formula  symmetry  system  theory  remark  result
CaPtSiGe₂  I4mm  (100) facet, t_film = 4.4 Å  r2SCAN+SOC  -  vacuum work function 4.38 eV
Y₂SiS  I4₁/amd  (101) facet, t_film = 10.1 Å  hybrid DFT (HSE06)  -  vacuum work function 4.15 eV
Ni₂Cu₃Al₃ intermetallic  P6̄2m  (101̄0) facet, t_film = 11.2 Å  DFT (r2SCAN)  -  vacuum work function 4.65 eV
cadmium mercury zinc sulfide Cd₂HgZnS₄  I4̄  neutral antisite zinc on the mercury sublattice (ZnHg), 32-atom cell, chemical potentials of the pure elements  DFT (r2SCAN)  -  defect formation energy -1.43 eV
magnesium antimonide Mg₅Sb  Cmmm  (100) facet, t_film = 4.4 Å  DFT (LDA)  doubtful: it includes the strain energy of another functional's geometry  surface energy γ 0.82 J/m2
monoclinic indium orthovanadate  C2/m  lead on the indium site (Pb_In) (site 1 of 2), 1-in-4 replacement  DFT (PBEsol)  -  total magnetic moment per cell 0.996 Bohr magnetons; largest on-site spin moment 0.261 Bohr magnetons
LaYAgZn intermetallic  F4̄3m  -  HSEsol  -  calculated electronic band gap 0.00 eV
potassium iridium sulfide KIrS₂  R3m  -  DFT (PBEsol)  without LO-TO splitting  highest phonon wavenumber at q = 0 (without LO–TO splitting) 344 1/cm
CaAuZn₂Ga intermetallic  Fmm2  -  DFT (PBEsol)  -  ΘD (elastic) 191.9 K
A15 Nb₃Ir  -  lithium on the niobium site (LiNb), 1-in-24 replacement  DFT (PBEsol)  doubtful  substitutional energy 1.44 eV
Hf2TiPt2NiAl3  Amm2  -  PET-OMat-S (machine-learned potential)  -  ΘD (elastic) 331.3 K
thallium iron sulfide Tl₂Fe₃S₄  C2/m  neutral vacancy on the thallium sublattice (VTl), 36-atom supercell  PBEsol+DMFT  -  largest screened d-shell local moment in the paramagnetic phase 2.706 Bohr magnetons; largest instantaneous d-shell moment m_inst 2.919 Bohr magnetons
BaMg₈Al₄ intermetallic  I4/mmm  neutral native barium interstitial (Baᵢ), 52-atom cell, chemical potentials of the pure elements  hybrid DFT (HSE06)  doubtful: it includes the strain energy of another functional's geometry  defect formation energy 3.00 eV
BaCa3Pd  Pm-3m  neutral Ba vacancy, 40-atom cell, from the pure elements  r2SCAN+SOC  doubtful: it includes the strain energy of another functional's geometry  defect formation energy 0.98 eV
fluorite-type purple gold  -  magnesium on the gold site (MgAu), 1-in-8 replacement  DFT (r2SCAN)  -  D(E) averaged from about 0.4 eV below to about 0.4 eV above EF 0.265 states/eV per atom
Ag2Sn3SiAs6  P1  -  SG4  doubtful: it includes the strain energy of another functional's geometry  mixing energy relative to AgSn₂As₃ and AgSi₂As₃ in the Cc structure 5.408 meV/atom